First-principles data

When Hf₂ZrNi₄Bi₄ (space group I-42m) is calculated with r2SCAN meta-GGA, the mean force-constant self-term for Hf is 172 N/m, the mean force-constant self-term for Zr is 172 N/m, the mean force-constant self-term for Ni is 135 N/m and the mean force-constant self-term for Bi is 159 N/m.
When electron carriers in Ge₇Si₉ (space group Pm) is calculated with HSE06 + SOC, the S at carrier concentration 1e+18 cm⁻³ and T = 600 K is -572 uV/K, the S at carrier concentration 1e+19 cm⁻³ and T = 600 K is -375 uV/K, the S at carrier concentration 1e+20 cm⁻³ and T = 600 K is -194 uV/K and the S at carrier concentration 1e+21 cm⁻³ and T = 600 K is -73 uV/K.
We ran r2SCAN meta-GGA on CdZn₄Te₅ (space group P3m1) (remark: signs depend on the cell's orientation) and found that its NLO coefficient d33 is 66.6 pm/V, its NLO coefficient d31 is -22.0 pm/V and its NLO coefficient d22 is -1.24 pm/V.
When CuAlZrS₄ (space group Imma) is calculated with r2SCAN meta-GGA, the rms vibrational amplitude of copper along a single axis at T = 298 K is 0.110 Å, the rms vibrational amplitude of aluminum along a single axis at T = 298 K is 0.099 Å, the rms vibrational amplitude of zirconium along a single axis at T = 298 K is 0.105 Å and the rms vibrational amplitude of sulfur along a single axis at T = 298 K is 0.088 Å.